| compound | symmetry | case | method | distance r(N–O) to the 2 nearest O atoms adjacent to N or to its site before relaxation [Å] | N–O bond-stretching force constant k (2 closest O among the neighbours of N and of its original site) [eV/Å²] | distance r(N–Al) to the 2 nearest Al atoms adjacent to N or to its site before relaxation [Å] | N–Al bond-stretching force constant k (2 closest Al among the neighbours of N and of its original site) [eV/Å²] | nitrogen–aluminum separation for the 3rd to 4th closest Al atoms in the combined coordination environment of N and its starting site [Å] | longitudinal spring constant between nitrogen and its 3rd through 4th nearest aluminum atoms among the neighbors of its relaxed and initial positions [eV/Å²] |
|---|---|---|---|---|---|---|---|---|---|
| alpha-Al2O3 | R-3c | N on O's site, charge +5, N relaxed off the site, like an interstitial beside a vacancy | PBEsol | 1.28 | 35.7 | 2.86 | 0.4 | 3.05 | 0.5 |